1. Ge4Si7C (Pm): r2SCAN mean distance from the Ge site to its 4 nearest neighbours 2.364 Å